crystal & symmetry & case & method & remark & result \\
\hline
NiCu4Al2 & R-3m & +2.4% uniaxial strain along [11-20], other dimensions held & HSE06 hybrid DFT & - & density of states within about 0.2 eV of the Fermi energy 0.253 states/eV per atom \\
La2RhIn4Ge2 & I4/mmm & on the lattice of La2RhAl4Ge2 & HSE06 hybrid DFT & - & density of states within about 0.2 eV of the Fermi energy 0.286 states/eV per atom \\
Pd3Co4Ni & Pm & - & SOGGA & - & density of states within about 0.2 eV of the Fermi energy 1.062 states/eV per atom; electron spin polarization in an energy window around E_F -72.34 %; maximum site-projected spin moment 1.885 μB \\
Ba2HfZrSb4 & P2/m & - & r2SCAN meta-GGA & - & density of states within about 0.2 eV of the Fermi energy 0.171 states/eV per atom \\
In3Al2P5 & C2/m & +2.4% biaxial strain in the (001) plane, other dimensions held & GAM & - & density of states within about 0.2 eV of the Fermi energy 0.477 states/eV per atom \\
Sc3RhCu2Al3 & P-62m & - & AM05 & - & density of states within about 0.2 eV of the Fermi energy 0.830 states/eV per atom \\
C11b NbSi2 & I4/mmm & +6.75% shear strain between [100] and [001] & r2SCAN meta-GGA & - & density of states within about 0.2 eV of the Fermi energy 0.299 states/eV per atom; average v_F 7.087 10⁵ m/s; energy relative to the unstrained structure 38.80 meV/atom; shear component of the stress tensor 12.66 GPa \\
VFe3 & I4/mmm & - & r2SCAN meta-GGA & doubtful & density of states within about 0.2 eV of the Fermi energy 0.443 states/eV per atom; average v_F 4.415 10⁵ m/s; electron spin polarization in an energy window around E_F -39.16 %; maximum site-projected spin moment 2.707 μB \\
Sc3Ni2Cd & P4/mmm & - & r2SCAN meta-GGA & - & density of states within about 0.2 eV of the Fermi energy 0.711 states/eV per atom; polycrystalline shear modulus in the Voigt-Reuss-Hill approximation 36.07 GPa; Young's modulus E in the Hill approximation 95.93 GPa; c13 78.56 GPa; c33 111.5 GPa; c44 53.97 GPa \\
MoPd4 & I4/mmm & - & r²SCAN+SOC & - & density of states within about 0.2 eV of the Fermi energy 0.940 states/eV per atom \\
platinum disulfide & Pnnm & on the lattice of NiS2 & HSE06 hybrid DFT & - & density of states within about 0.2 eV of the Fermi energy 0.426 states/eV per atom \\
Mo3MnSn2C2 & P3m1 & on the lattice of Mo3MnGa2C2 & BEEF-vdW & - & density of states within about 0.2 eV of the Fermi energy 0.586 states/eV per atom; electron spin polarization in an energy window around E_F -16.72 %; maximum site-projected spin moment 1.331 μB \\